Simulation summary

orthorhombic AlZrHf<sub>2</sub> in Pmm2, -1.6% biaxial strain in the (010) plane by DFT-PBEsol => maximum first-shell bond length around zirconium 3.170 Å, strain perpendicular to the (010) plane 1.376 %
BaZrNi8Sn2 in Cmmm by DFT-PBE => maximum first-shell bond length around zirconium 3.284 Å
orthorhombic ordered Hf<sub>0.25</sub>Zr<sub>0.75</sub>O<sub>2</sub> in Pmm2, +1% biaxial strain in the (001) plane by DFT-PBE => maximum first-shell bond length around zirconium 2.092 Å, strain perpendicular to the (001) plane -0.406 %
monoclinic ZrCu in Cm, +1.5% biaxial strain in the (010) plane by DFT-PBEsol => maximum first-shell bond length around zirconium 3.318 Å, strain perpendicular to the (010) plane -1.472 %
orthorhombic Ti<sub>3</sub>W<sub>3</sub>ZrHfSi<sub>8</sub> in Pmm2, -1.2% biaxial strain in the (001) plane by DFT-PBE => maximum first-shell bond length around zirconium 3.126 Å, strain perpendicular to the (001) plane 1.520 %
orthorhombic Ti<sub>2</sub>ZrHfSe<sub>8</sub> in Pmm2 by PBE+D3(BJ) => maximum first-shell bond length around zirconium 2.789 Å
orthorhombic TiZrHfN<sub>3</sub> in Imm2 by DFT-PBEsol => maximum first-shell bond length around zirconium 2.282 Å
monoclinic Mo<sub>5</sub>ZrN<sub>6</sub> in C2/m, +2% biaxial strain in the (010) plane by DFT-PBEsol => maximum first-shell bond length around zirconium 2.266 Å, strain perpendicular to the (010) plane -1.346 %
Ge2TaZr in No. 25, under an applied pressure of 5 GPa by DFT-PBEsol => maximum first-shell bond length around zirconium 3.053 Å, relative volume change -3.151 %
monoclinic zirconium tetraiodide in C2/c, -0.75% biaxial strain in the (001) plane by PBE+D3(BJ) => maximum first-shell bond length around zirconium 3.025 Å, strain perpendicular to the (001) plane 0.300 %
Zr2TiGeO8 in Cm, -1.2% biaxial strain in the (010) plane by DFT-r2SCAN => maximum first-shell bond length around zirconium 2.196 Å, strain perpendicular to the (010) plane 0.970 %
monoclinic Ti<sub>3</sub>ZrSi<sub>3</sub>Ge in Pm, -1.6% biaxial strain in the (001) plane by DFT-PBEsol => maximum first-shell bond length around zirconium 2.924 Å, strain perpendicular to the (001) plane 1.494 %
orthorhombic SnZrSi<sub>2</sub>O<sub>8</sub> in Immm, -1.5% biaxial strain in the (001) plane by DFT-PBEsol => maximum first-shell bond length around zirconium 2.097 Å, strain perpendicular to the (001) plane 0.296 %
monoclinic magnesium zirconate in Cm, -2.4% biaxial strain in the (001) plane by DFT-r2SCAN => maximum first-shell bond length around zirconium 2.274 Å, strain perpendicular to the (001) plane 2.146 %
orthorhombic TaHfZr<sub>2</sub>Ge<sub>4</sub> in Pmmm, -1% biaxial strain in the (010) plane by DFT-PBE => maximum first-shell bond length around zirconium 2.714 Å, strain perpendicular to the (010) plane 0.766 %
orthorhombic ordered Zr<sub>0.5</sub>Ti<sub>4.5</sub>Ge<sub>3</sub> in Amm2, -1.6% biaxial strain in the (010) plane by DFT-PBEsol => maximum first-shell bond length around zirconium 3.245 Å, strain perpendicular to the (010) plane 1.021 %
orthorhombic ordered Hf<sub>0.5</sub>Zr<sub>0.5</sub>O<sub>2</sub> in Pmmn, +1% uniaxial strain along [010] by DFT-PBE => maximum first-shell bond length around zirconium 2.085 Å, average strain perpendicular to the loading direction -0.334 %
orthorhombic ZrGe<sub>3</sub>O<sub>8</sub> in C222, -1% biaxial strain in the (100) plane by DFT-PBEsol => maximum first-shell bond length around zirconium 2.076 Å, strain perpendicular to the (100) plane 1.042 %
orthorhombic TiZrHf<sub>2</sub>O<sub>8</sub> in C222 by DFT-PBEsol => maximum first-shell bond length around zirconium 2.097 Å
monoclinic Ta<sub>2</sub>ZrN<sub>3</sub> in C2/m, at 5 GPa by DFT-PBE => maximum first-shell bond length around zirconium 2.271 Å, relative volume change -1.608 %
monoclinic zirconia in P2<sub>1</sub>/c, +1.6% biaxial strain in the (010) plane by DFT-PBEsol => maximum first-shell bond length around zirconium 2.277 Å, strain perpendicular to the (010) plane -1.405 %
orthorhombic ordered Zr<sub>0.5</sub>Ti<sub>0.5</sub>Si in Pmn2<sub>1</sub>, -0.8% biaxial strain in the (010) plane by DFT-PBE => maximum first-shell bond length around zirconium 2.954 Å, strain perpendicular to the (010) plane 0.687 %
ZrTi3Si2Ge2 in Pm, -1.6% biaxial strain in the (010) plane by DFT-r2SCAN => maximum first-shell bond length around zirconium 2.930 Å, strain perpendicular to the (010) plane 1.165 %
orthorhombic SnZrPb<sub>2</sub>O<sub>6</sub> in Pmm2 by DFT-PBE => maximum first-shell bond length around zirconium 2.264 Å
CrB-type zirconium monosilicide, -0.75% biaxial strain in the (010) plane by DFT-PBE => maximum first-shell bond length around zirconium 2.920 Å, strain perpendicular to the (010) plane 0.302 %
orthorhombic Co<sub>2</sub>Mn<sub>2</sub>ZrCa in Imm2, +2% biaxial strain in the (001) plane by DFT-PBEsol => maximum first-shell bond length around zirconium 3.108 Å, strain perpendicular to the (001) plane -2.058 %
PbZrO3 in Amm2, -1.6% biaxial strain in the (010) plane by DFT-r2SCAN => maximum first-shell bond length around zirconium 2.213 Å, strain perpendicular to the (010) plane 1.247 %
monoclinic TiZr<sub>2</sub>HfO<sub>8</sub> in Pm, -1.5% biaxial strain in the (010) plane by DFT-PBE => maximum first-shell bond length around zirconium 2.332 Å, strain perpendicular to the (010) plane 1.086 %
monoclinic Zr<sub>5</sub>HfN<sub>6</sub> in C2/m, -1% biaxial strain in the (100) plane by DFT-PBEsol => maximum first-shell bond length around zirconium 2.295 Å, strain perpendicular to the (100) plane 0.617 %
Hf3ZrO8 in Amm2, +3% uniaxial strain along [001] by DFT-PBEsol => maximum first-shell bond length around zirconium 2.063 Å, average strain perpendicular to the loading direction -0.304 %
monoclinic NiZr<sub>2</sub>P in P2<sub>1</sub>/m, +2.4% biaxial strain in the (001) plane by DFT-PBE => maximum first-shell bond length around zirconium 2.883 Å, strain perpendicular to the (001) plane -2.100 %
orthorhombic Zr<sub>2</sub>TiO<sub>6</sub> in Immm, at 3 GPa by DFT-PBE => maximum first-shell bond length around zirconium 2.210 Å, relative volume change -1.227 %